First-principles data

Calculations on KGdPo2 (P63/mmc) with PBEsol yield a ρ of 6.809 g/cm³, a mean distance to the closest neighbouring atom of 3.269 Å, a unit cell dimension a of 4.551 Å, a length of lattice vector c of 16.70 Å and an average Gd-site bond length (6 nearest neighbors) of 3.173 Å.

With PBEsol, we obtain for SnHg₂TeSSe (No. 4) (external pressure of 1 GPa) a ρ of 7.617 g/cm³, a mean distance to the closest neighbouring atom of 2.627 Å, a shortest bond length from S to its first coordination sphere of 2.549 Å and a relative volume change of -8.541 %.

With r²SCAN+D3(BJ), we obtain for Ni₂CuAgC₈N₈ (No. 38) a ρ of 2.685 g/cm³, a mean distance to the closest neighbouring atom of 1.310 Å, a cell parameter along the b axis of 9.998 Å, a length of lattice vector c of 10.06 Å and an average bond length from Ag to its 4 closest atoms of 2.061 Å.

With rVV10, we obtain for AlSeH (P1) a ρ of 2.747 g/cm³, a mean distance to the closest neighbouring atom of 1.907 Å, a unit cell dimension a of 3.803 Å, a cell parameter along the b axis of 3.804 Å, a length of lattice vector c of 10.32 Å and an average Al-site bond length (4 nearest neighbors) of 2.510 Å.

With PBEsol, we obtain for TaNb₂Ti₂N₅ (No. 156) a ρ of 8.662 g/cm³, a mean distance to the closest neighbouring atom of 2.172 Å, a unit cell dimension a of 2.911 Å, a length of lattice vector c of 13.91 Å and an average Ti-site bond length (6 nearest neighbors) of 2.162 Å.

With r2SCAN, we obtain for W₄Cu₃ (No. 191) a ρ of 15.84 g/cm³, a mean distance to the closest neighbouring atom of 2.491 Å, a unit cell dimension a of 4.778 Å, a length of lattice vector c of 4.910 Å and a d_avg (W site to first-shell neighbours) of 2.840 Å.

With r2SCAN, we obtain for ordered Hf₀.₅Zr₀.₅VGe (No. 107) a ρ of 8.591 g/cm³, a mean distance to the closest neighbouring atom of 2.650 Å, a unit cell dimension a of 3.719 Å, a length of lattice vector c of 14.45 Å and an average V-site bond length (8 nearest neighbors) of 2.622 Å.

With r2SCAN, we obtain for Mg₄LaSi₃ (No. 123) a ρ of 3.112 g/cm³, a mean distance to the closest neighbouring atom of 2.709 Å, a unit cell dimension a of 4.455 Å, a length of lattice vector c of 8.613 Å and a d_avg (Si site to first-shell neighbours) of 2.650 Å.

With r2SCAN, we obtain for CsAlS₂ (No. 40) a ρ of 2.675 g/cm³, a mean distance to the closest neighbouring atom of 2.579 Å, a unit cell dimension a of 5.843 Å, a cell parameter along the b axis of 12.72 Å, a length of lattice vector c of 7.484 Å and an average S-site bond length (2 nearest neighbors) of 2.257 Å.

With r2SCAN, we obtain for Ni₄SeO₃ (No. 121) a ρ of 6.441 g/cm³, a mean distance to the closest neighbouring atom of 1.926 Å, a unit cell dimension a of 4.184 Å, a length of lattice vector c of 10.65 Å, an average bond length from O to its 4 closest atoms of 1.945 Å and an average bond length from Se to its 4 closest atoms of 2.145 Å.

With r2SCAN, we obtain for Fr₂CsI₃Cl₆ (No. 12) a ρ of 4.370 g/cm³, a mean distance to the closest neighbouring atom of 2.843 Å, a unit cell dimension a of 17.08 Å, a cell parameter along the b axis of 6.414 Å, a length of lattice vector c of 8.499 Å and a β (conventional cell) of 106.8 degrees.

With r2SCAN, we obtain for CaRuNiSi₂ (No. 119) a ρ of 5.345 g/cm³, a mean distance to the closest neighbouring atom of 2.487 Å, a unit cell dimension a of 3.974 Å, a length of lattice vector c of 10.08 Å and an average Ni-site bond length (4 nearest neighbors) of 2.336 Å.